DFT results

* silanol-terminated SiO2 (α-cristobalite, (101) face) with 4.9 single ≡Si–OH sites per nm², surface O atom (bonded to Si, and to Si of the adsorbate; level with the adsorbate-free surface's top heavy atom) beside the adsorbed product of the step O-SiH2(NHtBu)* + O3 → O-SiH(NHtBu)(OOOH)* (earlier: SiH2(NHtBu)2 binds at O-H and loses NHtBu as tBuNH2), adsorption density 0.61 nm⁻²: HSE06 ΔSCF on r2SCAN+rVV10 geometries (remark: its lab check passed, but had no case like this; the product may have lower forms) EB(O 1s) (adsorbate-free surface E_vac = 0, calibrated to one experimental line) 538.01 eV, oxygen 1s core-electron binding energy shift (ΔCEBE) from the same level in the substrate 0.06 eV
* OH-terminated m-HfO2(001) (7.6 bridging OH nm⁻²), surface O atom (bonded to H and 2 Hf; accepting an H bond from O, donating an H bond to O; 0.2 Å below the adsorbate-free surface's top heavy atom) beside reacted HCOOH (split into CHO2 (on Hf) and H (on O)), adsorption density 0.95 nm⁻²: HSE06 ΔSCF on r2SCAN+rVV10 geometries (remark: its lab check passed, but had no case like this; other products may be lower) EB(O 1s) (adsorbate-free surface E_vac = 0, calibrated to one experimental line) 536.53 eV, oxygen 1s core-electron binding energy shift (ΔCEBE) from the same level in the substrate 1.22 eV
* clean α-Al2O3(0001) slab, O atom (in Cl2OW; bonded to W) of reacted WOCl4 (split into Cl2OW (on Al and O) and 2 × Cl (on Al)), adsorption density 0.73 nm⁻²: HSE06 ΔSCF on r2SCAN+rVV10 geometries (remark: its lab check passed, but had no case like this; other products may be lower; less sure, as electrons probably drifted into a level that the hole pulls down) EB(O 1s) (adsorbate-free surface E_vac = 0, calibrated to one experimental line) 536.79 eV, oxygen 1s core-electron binding energy shift (ΔCEBE) from the same level in the substrate 1.55 eV